crystal	system	theory	remark	result
amorphous Al₂O₃ surface with an OH density of 7.2 nm⁻²	reaction [C2H3O2]* + Mo(MeCp)(CO)2(NO) → [C2H3O2]Mo(MeCp)(CO)(NO)* + CO (Mo(MeCp)(CO)2(NO) = dicarbonyl(methylcyclopentadienyl)(nitrosyl)molybdenum) at a full inhibitor layer of acetic acid (bound by AcOH + OH* → C2H3O2* + H2O; 5.4 per nm²), less one molecule per cell,, lateral cell area 1.11 nm², under 10 Pa of gas	transition-state theory on ωB97M-V//r2SCAN+rVV10	not checked against measurements; an unconfirmed saddle; one patch of a glass that a learned potential made; the reference layer relaxed to a lower form; the slab has a lower form; with estimated vibrations	Arrhenius activation energy of the reaction from the adsorbed state (250 °C) 1.92 eV; log10 of the rate constant of the reaction from the adsorbed state in s⁻¹ (250 °C) -5.6; log10 of the reverse rate constant in s⁻¹ (250 °C) 3.5; log10 of the reaction probability per collision (250 °C) -14.4
interstitial O near the interface of amorphous HfO2 on amorphous SiO2	0.7 Å into the amorphous SiO2 from interface 2, bonded to 1 Hf + 1 Si at charge 0, bonded to 2 Hf + 1 Si at charge -2	HSE06	one site in one model; a metastable level; its depth differs with its charge; this method missed its lab check; includes rebonding	vertical level above valence band of amorphous HfO2 (charge -1 to -2) 3.67 eV; relaxation energy after the vertical transition (charge -1 to -2) 2.03 eV; mass-weighted displacement ΔQ between the charge states (-1/-2) 7.2 amu^½ Å
aqueous conversion of [BiCl3(H2O)3] (octahedral, singlet) to [BiCl3(H2O)2] (square pyramidal, singlet)	reaction balanced with liquid water	ωB97M-V/SMD//B3LYP-D4 with no outer waters	not checked against measurements	standard Gibbs energy change at 25 °C -11.0 kJ/mol
O vacancy with one H inside, in amorphous InZnO (cation ratio In:Zn = 1:3)	-	HISS	a learned potential made the glass; not checked against measurements; in r2SCAN it would probably ionise first at some sites	standard deviation over sites of the lowest single-hop barrier (charge +1, from H on metal to a hydroxyl) 0.30 eV